DFT results

With revPBE, we obtain for Al1 O4 Sb1 (I4̄) (at 1.5 GPa) (remark: doubtful: it includes the strain energy of another functional's geometry) an enthalpy difference with respect to the P3121 structure of 27.05 meV atom⁻¹.